Q: What does PET-MAD-S 1.6 (machine-learned potential) give for RbCaSbCl₆ (P312, no. 149) (remark: without LO-TO splitting)?
A: The maximum zone-center phonon frequency (no LO-TO splitting) is 259 cm-1.

Q: What does SCAN give for β-Mo₂N (uniaxial strain ε = +2.4% along [110])?
A: The density of states N(E) averaged over approximately EF ± 0.2 eV is 0.641 states/eV per atom, the elastic strain energy is 7.829 meV/atom and the σ (uniaxial, tension positive) is 8.811 GPa.

Task: estimate the hybrid DFT (HSE06) result for Nb₂SnS₆ (C2/m, no. 12) (remark: doubtful: it includes the strain energy of another functional's geometry).
Answer: formation energy -0.85 eV per atom

Task: estimate the DFT (r2SCAN) result for YSc₆InN₈ (C2/m, no. 12) (biaxial ε∥ = +2%, (001) plane).
Answer: unit cell dimension a 10.46 Å, b lattice parameter 4.689 Å, cell parameter along the c axis 9.069 Å, density 4.898 g/cm^3, mean NN distance 2.247 Å and d_min(In–first shell) 2.233 Å

Task: estimate the DFT (r2SCAN) result for Zr₂Al₃ (Cmcm, no. 63).
Answer: volume per atom 18.7 Å³ per atom

Task: estimate the DFT (PBEsol) result for Nb₂Co₂GaAs (I4̄2d, no. 122).
Answer: volume per atom 14.9 Å³ per atom

Task: estimate the SevenNet-l3i5 (machine-learned potential) result for V₅Mn₄Cu (P4/mmm, no. 123) (6 GPa).
Answer: volume per atom 11.7 Å³ per atom

Q: What does hybrid DFT (HSE06) give for hexagonal graphite (C) ([112̄0], [0001] shear strain component = +4.5%)?
A: The calculated bandgap energy is 0.00 eV.
As measured, unstrained C (graphite, P63/mmc) has a band gap of 0.0 eV (0 K).